r2SCAN on r2SCAN+rVV10 geometries gives a free-standing (110) film of 7 cation layers cut from rock salt (Fm-3m) GaN (bare) (remark: not checked against measurements) an energy of the crystal that it was cut from relative to the bulk wurtzite (P63mc) phase of 929.5 meV per cation. LDA on r2SCAN+rVV10 geometries gives an unsupported AlN(110) film (NaCl structure, Fm-3m, 3 cation layers) (pristine surface) (remark: not checked against measurements) an energy of the crystal that it was cut from relative to the bulk wurtzite (P63mc) phase of 188.1 meV per cation. r2SCAN on r2SCAN+rVV10 geometries gives an unsupported ZnO(110) film (NaCl structure, Fm-3m, 5 cation layers) (pristine surface) (remark: not checked against measurements) an energy of the crystal that it was cut from relative to the bulk wurtzite (P63mc) phase of 203.3 meV per cation.